crystal, symmetry, case, method, calculated band gap [eV]
NbW3Se7Te, P3m1, uniaxially strained by -1.5% along [1-100], HSE06+D3(BJ), 0.00